DFT results

crystal & symmetry & theory & result \\
\hline
NaRaY(BO3)2 & R-3 & r2SCAN meta-GGA & Y 4d PDOS per atom integrated over occupied states 1.2; yttrium 4d band centre (filled states only, valence band top at zero) -3.26 eV; B 2p PDOS per atom integrated over occupied states 1.1; boron 2p band centre (filled states only, valence band top at zero) -4.13 eV; O 2p PDOS per atom integrated over occupied states 5.0; oxygen 2p band centre (filled states only, valence band top at zero) -2.50 eV \\
ordered Ba0.5Ca0.5RuGe & P4mm & r2SCAN meta-GGA & avg. Bader vol. (Ba) 30.9 Å^3; avg. Bader vol. (Ca) 17.0 Å^3; avg. Bader vol. (Ru) 20.1 Å^3; avg. Bader vol. (Ge) 26.8 Å^3 \\
Ca2MnSnCl8 & P2/m & r2SCAN+U+rVV10 & Mn quadrupolar coupling constant CQ (absolute value) 9.36 MHz; highest NQR transition frequency for Mn 2.68 MHz; electric field gradient Vzz at Sn 3.44 ×10²¹ V/m²; ηQ(Sn) 0.36 \\
Ta4Nb5Rh2 & C2/m & r2SCAN meta-GGA & reflectance at a wavelength of 450 nm 57 %; reflectance at a wavelength of 550 nm 65 %; reflectance at a wavelength of 633 nm 67 %; reflectance at a wavelength of 650 nm 67 % \\